DFT results

Compound  Symmetry  System  Functional  Remark  Result
gas-phase ligand exchange Ru(CH3)Cp(CO)2 + AlH3 → RuH(CH3)(CO)2 + AlH2Cp  -  -  PBE0-D3(BJ)//ωB97X-D3(BJ)  not checked against measurements  enthalpy change at 298 K from the separated reactants to the singlet activated complex of step 1 of 2 38.8 kJ mol⁻¹
B4 OZn  -  As_O, charge 0, spin 1/2, about Cs symmetry, nucleus: As with 4 Zn at 2.33 to 2.35 Å, part of the defect and with the most spin  r2SCAN on HSE06 geometries  -  ⁷⁵As nuclear quadrupole coupling constant 233 MHz; N↑ − N↓ in the atom's Voronoi cell 0.488 electrons
SiO2 (amorphous, dried, strained exposed Si, 1.4 free OH/nm²)  -  reaction Ge2H6 → Ge2H5* + H* (with the H going to the surface's O, opening one of the surface's Si-O bonds), 1.45 nm² cell  optB88-vdW//r2SCAN+rVV10  not checked against measurements; one patch of a glass that a learned potential made; the slab has a lower form  ΔEr for forming the adsorbed products from the non-interacting reactants -1.37 eV
cubic Mo  Im-3m  in uniaxial strain normal to (110), lateral lattice held  GGA-PBEsol  -  true stress σ at a tensile strain of 1.2% 5.08 GPa; true stress σ at a tensile strain of 3% 12.0 GPa; true stress σ at a tensile strain of 6% 21.9 GPa; true stress σ at a tensile strain of 9% 29.6 GPa; true stress σ at a tensile strain of 12% 35.3 GPa; true stress σ at a tensile strain of 15% 39.4 GPa
Cl_O in amorphous In-Ga-Zn-O (In:Ga:Zn = 10:1:1)  -  charge +1, as a chloride ion, with Cl bonded to In at 2.45 Å, In at 2.78 Å  r2SCAN meta-GGA  a learned potential made the glass  harmonic frequency of the defect's highest localized mode with the host clamped 279 cm^-1; Bader charge on that Cl atom -0.66 e
gas-phase bond fission of SiFClBrI yielding SiFBrI + Cl  -  -  B2GP-PLYP-D3(BJ)//ωB97X-D3(BJ)  not checked against measurements  bond cleavage energy at 0 K 4.53 eV
reaction Ru(C6H6)(chd)* → Ru(cyclo[CCHCHCHCHCH])(chd)* + H* on Ru(0001)  -  chd: 1,3-cyclohexadiene  RPBE//rev-vdW-DF2  this method puts whole depositions too far uphill  energy change of the surface reaction, each species adsorbed on its own -1.74 eV
bare Ru(0001) versus amorphous SiO2 with 4.1 OH per nm²  -  initial uptake of tricarbonyl(trimethylenemethane)ruthenium after the inhibitor benzenethiol (100 Pa; a layer with a one-molecule gap in each cell wherever it stays), precursor at 10 Pa  transition-state theory on rev-vdW-DF2//r2SCAN+rVV10 (no better than guessing on published processes)  this method missed its lab check on sticking probabilities; first steps on ideal surfaces, not a film's selectivity; one patch of a glass that a learned potential made; the reference surface relaxed to a lower form; the slab has a lower form; this approach missed its lab check on selectivity; uptake on Ru(0001) may be too high  log10 of the ratio of the uptake rate on Ru(0001) to that on SiO2 at 150 °C 8.7